Compound  Space group  System  Method  Remark  Change of the net moment by a vacancy [μB]
AlZr6N4  P63/mmc  neutral N vacancy  r²SCAN  -  0.00
AlCdAgTe3  P-4  neutral silver vacancy  r2SCAN+rVV10  -  0.00
Ir2MgBa3O9  P63/mmc  neutral oxygen vacancy  PBEsol  -  0.00
InY2  Pnma  neutral yttrium vacancy  r²SCAN  -  -1.75
ScBi3Se6  P21/m  neutral bismuth vacancy  r2SCAN+rVV10  -  0.00
InCaI3  Cmcm  neutral iodine vacancy  r2SCAN+rVV10  -  1
Zn4Pt2Ca  I4/mmm  neutral zinc vacancy  r²SCAN  -  0.00
SnPrH  Cmcm  neutral praseodymium vacancy  r²SCAN  4f moments left out  0.00
Pb2K2O3  I213  neutral lead vacancy  r²SCAN  -  0.00
AgY2Te  R-3m  neutral silver vacancy  r2SCAN+rVV10  -  0.00
CaGeI4  C2/m  neutral germanium vacancy  r2SCAN+rVV10  -  1.97
MoVO2  R-3m  neutral oxygen vacancy  r²SCAN  -  0.10